Calculated properties

AgHF2 (R-3m); SevenNet-0 (machine-learned potential); lowest optical phonon frequency at Γ (imaginary shown as negative) 105.1 cm-1
NaGe3P3 (Pmc2_1), -2% (001) biaxial strain; PET-OMat-S+D3(BJ) (machine-learned potential); E(ε) − E(0) 4.663 meV/atom; average in-plane normal stress (+ tensile, − compressive) -1.789 GPa